{"compound": "Si(100)-(2×1) bearing one H and one OH per dimer, with the OH groups lined up along one side of the row", "system": "etch step (*Si)2(*SiH)Si(OH) + HF(g) + HF(g) → (*Si)2(*SiH)SiF + HF(g) + H2O(g) (HF replacing OH, with a second HF as the proton's relay), periodic surface cell, 1.18 nm² in area", "method": "ωB97M-V//r2SCAN+rVV10 with a CCSD(T) cluster correction", "remark": "r2SCAN+rVV10 missed its lab check on barriers; a barrierless path may exist; a higher saddle may lie on the way; the saddle covers only a later part of the step; the surface is metastable, as it has a lower form", "intrinsic barrier from the adsorbed state [eV]": 0.82, "effective activation energy E_a,eff (largest uphill climb from any state to a later one, desorption included) [eV]": 0.97}
{"compound": "a-Al₂O₃/a-InGaZn₄O₇ stack", "system": "Zn on Al's site (charge -1; 0.2 Å into the amorphous InGaZn4O7 from the interface; nearest its centre are Zn at 0.0 Å, O at 1.9 Å and O at 1.9 Å) in a stack", "method": "PBEsol on HSE06 geometries", "remark": "atoms' shifts narrowly missed their lab check; one small model of the interface", "initial-state shift in the 2p binding energy of one gallium atom caused by the defect centered 3.4 Å away [eV]": -0.20, "initial-state shift in the 1s binding energy of one oxygen atom caused by the defect centered 3.4 Å away [eV]": -0.14, "initial-state shift in the 2p binding energy of one zinc atom caused by the defect centered 3.4 Å away [eV]": -0.25, "initial-state shift in the 1s binding energy of one oxygen atom caused by the defect centered 3.5 Å away [eV]": -0.19}
{"compound": "aqueous oxidation of the Si-As bond of SiH2(OH)-AsH2 (a cluster model of arsenic-doped silicon) by ClO⁻", "system": "3 extra explicit waters, c(etchant) = 1 mol/L, oxidation in one step", "method": "DLPNO-CCSD(T)/CBS//B3LYP-D4 plus ωB97M-V/SMD solvation", "remark": "this method missed its lab check", "free energy of the pre-reaction complex with respect to the isolated reactants at 25 °C [kJ mol⁻¹]": 19.0, "Gibbs energy of the transition state relative to the separated reactants (Si-O forms, As-O forms, Si-As breaks and O-Cl breaks, 25 °C) [kJ/mol]": 39.7, "ΔG(separated reactants → product complex) at 25 °C [kJ mol⁻¹]": -348.7}
{"compound": "glassy Zn₂SiO₄", "system": "reaction Si-O + CH3OH → Si-OCH3 + H-O of one molecule with one Si-O bond, at one 1.66 Å bond picked for a low transition state and for a low product, with the attacked Si bonded to 4 O, and the leaving O to 1 Si and 2 Zn at angles of 125° and 130° to the bond, at the transition state", "method": "r2SCAN+rVV10", "remark": "a learned potential made the glass; other bonds change too; the highest of 2 saddles", "imaginary normal-mode frequency with the remainder of the glass matrix immobilized [cm-1]": 172, "distance of the departing oxygen atom from the attacked silicon atom [Å]": 1.79, "internuclear distance r between the attacked silicon and the oxygen of the attacking molecule [Å]": 2.20, "O–H distance (O from the molecule, H the transferred atom) [Å]": 1.52, "O···H distance (leaving atom to transferred atom) [Å]": 1.02}
{"compound": "PbZrO3", "space_group": "Pbam", "system": "Fe on Zr's site", "method": "HSE", "remark": "this method missed its lab check on levels", "full width at half maximum of the emission band at 300 K for hole capture at charge -2 [eV]": 0.67}
{"compound": "reaction Ru(dmpd)2* → Ru(CH3C(CH)CHC(CH2)CH3)(dmpd)* + H* on Ru(0001) precovered with 1.3 dmpd per nm²", "system": "1.59 nm² cell, dmpd: 2,4-dimethylpentadienyl", "method": "harmonic transition-state theory on RPBE//rev-vdW-DF2", "remark": "may be too fast, as any rise to the separated fragments isn't counted; the reactant is unbound in this method, so this means little", "log10 of the forward rate constant in s⁻¹ at 200 °C": 9.3, "log10 of the forward rate constant in s⁻¹ at 300 °C": 10.1, "log10 of the forward rate constant in s⁻¹ at 400 °C": 10.6}
{"compound": "the gas-phase dissociation ScCp2(SH)⁻ → ScCp2 + SH⁻", "method": "ωB97M-V//ωB97X-D3(BJ)", "remark": "not checked against measurements", "ΔE_diss(0 K) [eV]": 2.12}
{"compound": "In-Zn-O in the amorphous phase (In:Zn at. ratio 2:1)", "system": "O atom (bonded to 2 In and 2 Zn; 3.14 Å from the defect) at an O vacancy holding one H (charge +1; as H on metal; the missing O was bonded to 2 In and 2 Zn; nearest metals Zn at 2.2 Å, Zn at 2.3 Å, In at 2.3 Å, In at 2.6 Å and In at 3.0 Å)", "method": "LAK on r2SCAN geometries", "remark": "such values missed their lab check; a learned potential made the glass", "nuclear quadrupole coupling constant C_Q of ¹⁷O [MHz]": 1.48}